Computed values

Within r2SCAN, an isolated 1.69 nm thick (111) slab of Al1 Pt1 [#198] (24 atomic layers thick, different top and bottom surfaces, Pt outermost on top and cut 0.87 Å above the next Al layer, current flow along [10-1] at 300 K, from projections on atom-centered spheres) is found to have a relative contribution of atomic layer 1 from the top (platinum) to the ballistic conductance of 6.2 %, a relative contribution of atomic layer 2 from the top (aluminum) to the ballistic conductance of 3.4 %, a relative contribution of atomic layer 3 from the top (platinum) to the ballistic conductance of 16.0 %, a relative contribution of atomic layer 4 from the top (aluminum) to the ballistic conductance of 0.7 %, a relative contribution of atomic layer 5 from the top (platinum) to the ballistic conductance of 5.7 % and a relative contribution of atomic layer 6 from the top (aluminum) to the ballistic conductance of 2.1 %. Within transition-state theory on optB88-vdW//r2SCAN+rVV10, the reaction C6H11* + H2O → C6H12O + H* at a full inhibitor layer of 3-hexyne (bound by hexyne + H* → C6H11*; 3.0 per nm²) on hydroxylated monoclinic ZrO2(-111), with 4.5 bridging OH per nm² (1.33 nm² cell, gas at 10 Pa) (remark: r2SCAN+rVV10 missed its lab check on layers' densities and losses; a higher saddle may lie on the way; with estimated vibrations) is found to have a log10 of the site-normalized net reaction rate in s⁻¹ at 150 °C, with competing channels neglected of -18.4, a log10 of the site-normalized net reaction rate in s⁻¹ at 250 °C, with competing channels neglected of -14.1, a log10 of the site-normalized net reaction rate in s⁻¹ at 350 °C, with competing channels neglected of -11.7 and a log10 of the site-normalized net reaction rate in s⁻¹ at 450 °C, with competing channels neglected of -10.0. Within PBEsol, antipolar orthorhombic (Pbca) Hf<sub>0.5</sub>Zr<sub>0.5</sub>O<sub>2</sub> doped with 9.38 cat.% Ba, charge-compensated by oxygen vacancies on 4.69% of the O sites (0 GPa, Zr<sub>15</sub>Hf<sub>14</sub>Ba<sub>3</sub>O<sub>61</sub> quasirandom supercell, single configuration) (remark: not checked against measurements; a more distorted form of the stress-free polar phase is lower) is found to have an energy relative to the polar orthorhombic Pca2_1 phase of -12.0 meV per formula unit. Within r2SCAN, copper diffusion along the (11-21)[1-100] symmetric tilt grain boundary in hexagonal close-packed ruthenium (remark: this method missed its lab check) is found to have an Arrhenius activation energy for diffusion along [1-100], including any point-defect formation term of 3.19 eV, an Arrhenius activation energy for diffusion along [11-2-6], including any point-defect formation term of 3.19 eV, a minimum activation energy over directions, referenced to bulk diffusion of -1.56 eV and an activation energy in the easiest direction minus the bulk value, plus the segregation energy of -2.10 eV. Within optB88-vdW//rev-vdW-DF2, breakdown of Mo(CH<sub>3</sub>)Cl already adsorbed on molybdenum (321) into MoCl* and CH<sub>3</sub>* (remark: this method puts whole depositions too far uphill) is found to have a ΔE<sub>rxn</sub> (species adsorbed separately) of -0.40 eV. the electron-attachment-induced cleavage of vapor-phase NbF<sub>4</sub>(NCO) into neutral NbF<sub>3</sub>(NCO) and the atomic fluorine anion was studied in r2SCAN-D4//ωB97X-D3(BJ) (remark: not checked against measurements), where its 0 K thermochemical threshold energy equals 2.12 eV. the product complex of the gas-phase reaction Hf(N(CH3)2)4 + Si(OH)(NH2)3 → Hf(OSi(NH2)3)(N(CH3)2)3 + HN(CH3)2 (singlet; second reactant: a molecular model of a silanol on nitride; surface modeled: silicon nitride) was studied in PW6B95-D3(BJ)//ωB97X-D3(BJ) (remark: not checked against measurements), where its enthalpy relative to the separated reactants at 298 K equals -176.5 kJ mol⁻¹. Within DD-PBE0 on HSE06 geometries, an O–H defect pair (O<sub>C</sub>–H<sub>i</sub>) in 4H-SiC (4H polytype, charge 0, spin 1/2, on the quasi-cubic site of C, about C1 symmetry, nucleus: H with 2 Si at 1.55 to 1.74 Å, part of the defect, 1.74 Å from the atom with the most spin) (remark: this charge is never the stable one) is found to have an isotropic hyperfine constant a of the ¹H nucleus of -49.6 MHz, a ¹H dipolar hyperfine coupling T (A∥ = a<sub>iso</sub> + 2T) of 17.0 MHz and an atomic spin population (Voronoi partitioning) of 0.085 electrons.